Computed values

We ran r2SCAN on Ga_Si–O_C in 4H-SiC (4H phase, q = +1, Si and C lattice sites with 4 Si–C distances of 1.89–1.90 Å and 4 C–Si distances of 1.88–1.90 Å, respectively) (remark: such values missed their lab check) and found that its mean initial-state Si 2p binding energy shift of 3 atoms at 2.5 Å from the defect centre, relative to the pristine crystal is 1.43 eV, its mean initial-state C 1s binding energy shift of 3 atoms at 2.5 Å from the defect centre, relative to the pristine crystal is 0.12 eV, its mean initial-state C 1s binding energy shift of 5 atoms at 3.2 Å from the defect centre, relative to the pristine crystal is 0.63 eV, its mean initial-state C 1s binding energy shift of 3 atoms at 3.9 Å from the defect centre, relative to the pristine crystal is 0.56 eV and its mean initial-state Si 2p binding energy shift of 3 atoms at 3.9 Å from the defect centre, relative to the pristine crystal is 0.22 eV.

When Se_Si–Niᵢ in diamond cubic Si (Fd3̄m, no. 227) (in the q = +2 charge state) is calculated with r2SCAN (remark: such values missed their lab check; one k-point can split like atoms by about 0.3 eV; the frozen core may make Si's shifts 10 to 20% too large), the mean initial-state Si 2p binding energy shift of 2 atoms at 2.2 Å from the defect centre, relative to the pristine crystal is 1.29 eV, the Si 2p binding energy shift relative to defect-free bulk in the initial-state approximation (single atom 3.0 Å from the defect centre) is 1.37 eV, the mean initial-state Si 2p binding energy shift of 2 atoms at 3.1 Å from the defect centre, relative to the pristine crystal is 0.72 eV, the Si 2p binding-energy shift from the defect-free crystal in the initial-state approximation (average of 2 atoms 3.5 Å from the defect center, 3rd highest shift of 3 distinct groups at that distance) is 0.61 eV, the initial-state Si 2p core-level shift (ΔBE) from pristine bulk for one atom in the shell 3.5 Å from the defect center, ranked 2nd of the shell's 3 site classes by decreasing value is 0.70 eV and the initial-state Si 2p core-level binding-energy shift relative to the perfect crystal (single atom 3.5 Å from the defect center, highest value among 3 inequivalent sites at that distance) is 1.43 eV.